{"formula": "KS8", "sg": "I-4m2", "xc": "DFT-HSE06", "heat of formation [eV per atom]": -0.04}
{"formula": "Rb2In2As2O", "sg": "C2/m", "xc": "DFT (LDA)", "remark": "doubtful: it includes the strain energy of another functional's geometry", "heat of formation [eV per atom]": -0.82}
{"formula": "Ba1 In2 P2", "sg": "R-3m, rhombohedral", "xc": "DFT-PBEsol", "heat of formation [eV per atom]": -0.61}
{"formula": "Nb1 O4 Y1", "sg": "F-43m, cubic", "xc": "DFT-HSE06", "heat of formation [eV per atom]": -3.16}
{"formula": "Rb2PdCl2FBr", "sg": "Amm2", "xc": "PET-MAD-S 1.6+D3(BJ) (machine-learned potential)", "heat of formation [eV per atom]": -1.81}
{"formula": "Mg2 S5 Zn3", "sg": "R3m, rhombohedral", "xc": "DFT-r2SCAN", "heat of formation [eV per atom]": -1.25}
{"formula": "Cu4 Pt1 Ta1", "sg": "F-43m, cubic", "xc": "DFT (LDA)", "remark": "doubtful: it includes the strain energy of another functional's geometry", "heat of formation [eV per atom]": -0.19}
{"formula": "Hf3 N4", "sg": "Fd-3m, cubic", "xc": "DFT-r2SCAN", "heat of formation [eV per atom]": -1.86}
{"formula": "Al1 As4 Ga4 In1 P2", "sg": "C222, orthorhombic", "xc": "PBEsol+D3", "heat of formation [eV per atom]": -0.33}
{"formula": "As2 Bi1 Ga1 In3 Sb1", "sg": "Cm, monoclinic", "xc": "DFT-HSE06", "heat of formation [eV per atom]": -0.23}
{"formula": "Cs2Li2SnO4", "sg": "C2/m", "xc": "PBEsol+D3(BJ)", "remark": "doubtful: it includes the strain energy of another functional's geometry", "heat of formation [eV per atom]": -1.79}
{"formula": "Au2 Mo1 Zr3", "sg": "P4/mmm, tetragonal", "xc": "TPSS", "remark": "doubtful: it includes the strain energy of another functional's geometry", "heat of formation [eV per atom]": -0.39}
{"formula": "O6 Pb1 Sc2 Sn1", "sg": "R3, rhombohedral", "xc": "DFT-r2SCAN", "heat of formation [eV per atom]": -2.65}
{"formula": "BaMgGe", "sg": "Pnma", "xc": "DFT-PBEsol", "heat of formation [eV per atom]": -0.54}
{"formula": "Ag1 In1 La1 Zn1", "sg": "F-43m, cubic", "xc": "PBEsol+D3(BJ)", "remark": "doubtful: it includes the strain energy of another functional's geometry", "heat of formation [eV per atom]": -0.35}
{"formula": "Mg2 Pb3 S4 Se1", "sg": "R3m, rhombohedral", "xc": "PET-OMAD-S (machine-learned potential)", "heat of formation [eV per atom]": -0.71}
{"formula": "Ni1 Si2 W1", "sg": "Cm, monoclinic", "xc": "RPA@r2SCAN", "heat of formation [eV per atom]": -0.08}
{"formula": "Al3 As1 In1 Sb3", "sg": "P3m1, trigonal", "xc": "PET-OMat-S (machine-learned potential)", "heat of formation [eV per atom]": -0.17}
{"formula": "Ga4 Rh3 Ru1", "sg": "P4/mmm, tetragonal", "xc": "DFT-HSE06", "heat of formation [eV per atom]": -0.85}
{"formula": "Al3 As2 Sb1 Se3 Zn3", "sg": "Cm, monoclinic", "xc": "PET-MAD-S 1.6 (machine-learned potential)", "heat of formation [eV per atom]": -0.67}
{"formula": "Mn2CdHgS3Se", "sg": "Pm", "xc": "DFT-PBEsol", "remark": "not the ground state", "heat of formation [eV per atom]": -0.39}
{"formula": "Cu1 Si3 Sr1", "sg": "I4mm, tetragonal", "xc": "DFT-HSE06", "heat of formation [eV per atom]": -0.23}
{"formula": "F1 K1 O2 Se1", "sg": "P21/m, monoclinic", "xc": "DFT-PBEsol", "heat of formation [eV per atom]": -1.60}
{"formula": "Ni4 Sn1 Y1", "sg": "Cmmm, orthorhombic", "xc": "PET-OMat-S (machine-learned potential)", "heat of formation [eV per atom]": -0.39}
{"formula": "Cu3 Te2", "sg": "P4mm, tetragonal", "xc": "SevenNet-0 (machine-learned potential)", "heat of formation [eV per atom]": -0.02}
{"formula": "F1 Ge1 La1 N2", "sg": "Cmcm, orthorhombic", "xc": "DFT-r2SCAN", "heat of formation [eV per atom]": -1.29}
{"formula": "WIr2Rh", "sg": "Cmcm", "xc": "DFT-HSE06", "heat of formation [eV per atom]": -0.40}
{"formula": "Hf1 Se4 V1", "sg": "P2/m, monoclinic", "xc": "HSE06+D3(BJ)", "heat of formation [eV per atom]": -1.15}
{"formula": "HfNb2Mo3N6", "sg": "P312", "xc": "DFT-r2SCAN", "heat of formation [eV per atom]": -0.90}
{"formula": "As2 Bi1 O8 Sc1", "sg": "Pnc2, orthorhombic", "xc": "DFT (LDA)", "heat of formation [eV per atom]": -2.07}
{"formula": "Al1 B2 Ga1 P4", "sg": "Amm2, orthorhombic", "xc": "SevenNet-l3i5 (machine-learned potential)", "heat of formation [eV per atom]": -0.34}
{"formula": "C1 Ga1 Mo2", "sg": "R3m, rhombohedral", "xc": "DFT-r2SCAN", "heat of formation [eV per atom]": -0.15}